Computed values

HSE06 predicts that MoCu3Al2 [P4/mmm] (remark: without LO-TO splitting) has a highest Γ-point phonon frequency of 288 cm⁻¹.
PBEsol predicts that VWN2 [P-62m] has an isotropic aggregate V_S of 4.620 km/s and an elastic-constant Debye temperature T_D of 725.8 K.
optB88-vdW gives Rb2K2Na4SeS3 [I4mm] a calculated band-gap energy of 2.23 eV.
r2SCAN predicts that Nb3B4 [Immm] (remark: without LO-TO splitting) has a highest Γ-point phonon frequency of 748 cm⁻¹.
r2SCAN predicts that NiPt3Si8 [Pm-3m] has a softest optical mode frequency at q = 0 (negative if unstable) of 80.69 cm⁻¹.
SCAN+rVV10 predicts that GaAl2BP4 [R3m] has a mean atomic volume of 18.1 Å^3/atom.
r2SCAN gives Ti6AlInN2 [Fm-3m] a mass density of 5.316 g cm⁻³, an average nearest-neighbor distance ⟨d_NN⟩ of 2.246 angstrom, a length of lattice vector a of 8.297 angstrom, an average distance d_avg from In to the 12 nearest atoms of 2.933 angstrom and an average distance d_avg from Al to the 12 nearest atoms of 2.933 angstrom.
TPSS predicts that CdHg3SSeTe2 [Cm] (remark: doubtful: it includes the strain energy of another functional's geometry) has a mixing enthalpy with respect to P-42m Cd4SSeTe2 and P-42m Hg4SSeTe2 of 2.324 meV atom⁻¹.
r2SCAN+D3(BJ)-ATM gives ordered Zn0.75Cd0.25S [P63mc] a mixing enthalpy with respect to P63mc CdS and P63mc ZnS of 10.55 meV atom⁻¹.
PET-OMat-S (machine-learned potential) gives AcKSe2 [R-3m] a mean atomic volume of 35.2 Å^3/atom.
r2SCAN predicts that Sr2ZrTiO6 [C2/m] ((001) biaxial strain, ε = +0.8%) (remark: without LO-TO splitting) has a highest Γ-point phonon frequency of 808 cm⁻¹.
r2SCAN predicts that Mn3Fe2NiAl6 [Cmmm] (remark: doubtful) has a net magnetization of 0.56 Bohr magnetons per atom.